* AlN, Hf_Al-Hf_Al complex, charge +1, spin 1/2, about Cs symmetry, nucleus: N with 3 Al at 1.88 to 1.89 Å and 1 Hf at 2.08 Å, 2.08 Å from the atom with the most spin, mean of 2 alike: PBEsol on HSE06 geometries ¹⁴N isotropic hyperfine coupling constant 7.68 MHz, ¹⁴N dipolar HFCC A_dip (A∥ = A_iso + 2A_dip) 1.48 MHz, ¹⁴N nuclear quadrupole coupling constant -0.87 MHz, spin density integrated over the atom's Voronoi cell 0.033 electrons
* β-Si3N4 [P63/m], Si_N-C_N complex, charge +1, spin 1/2, on the N site with 3 Si at a mean 1.73 Å and the N site with 3 Si at a mean 1.73 Å, about C1 symmetry, nucleus: N with 3 Si at 1.70 to 1.76 Å, 2.81 Å from the atom with the most spin: PBEsol on HSE06 geometries (remark: this charge is never the stable one) ¹⁴N isotropic hyperfine coupling constant 9.89 MHz, ¹⁴N dipolar HFCC A_dip (A∥ = A_iso + 2A_dip) 5.24 MHz, ¹⁴N nuclear quadrupole coupling constant -1.57 MHz, spin density integrated over the atom's Voronoi cell 0.098 electrons
* h-BN [P63/mmc], Be_B center, at the measured lattice, charge 0, spin 1/2, about C2v symmetry, nucleus: N with 3 B at 1.44 to 1.45 Å, 2.45 Å from the atom with the most spin, mean of 2 alike: PBEsol on HSE06 geometries ¹⁴N isotropic hyperfine coupling constant 0.70 MHz, ¹⁴N dipolar HFCC A_dip (A∥ = A_iso + 2A_dip) 1.94 MHz, ¹⁴N nuclear quadrupole coupling constant -0.57 MHz, spin density integrated over the atom's Voronoi cell 0.038 electrons
* HfO2 [Pca21], H_i-N_O complex, charge +1, spin 1/2, on the O site with 3 Hf at a mean 2.10 Å, about C1 symmetry, nucleus: N with 1 H at 1.02 Å and 3 Hf at 2.13 to 2.49 Å, part of the defect and with the most spin: DFT-HSE06 (remark: this charge is never the stable one; the electron may be partly the host's own) ¹⁴N isotropic hyperfine coupling constant 18.1 MHz, ¹⁴N dipolar HFCC A_dip (A∥ = A_iso + 2A_dip) 32.7 MHz, spin density integrated over the atom's Voronoi cell 0.630 electrons, l = 0 projected spin population in the atom's PAW sphere 0.015 electrons, p-orbital spin population in the atom's PAW sphere 0.445 electrons